Calculated properties

DFT-LDA predicts that TaSiGe$_{2}$ (space group P$\bar{4}$m2, no. 115) (remark: doubtful: it includes the strain energy of another functional's geometry) has an excess enthalpy over a mechanical mixture of F$\bar{4}$3m SiGe and F$\bar{4}$3m TaGe of 155.8 meV/atom.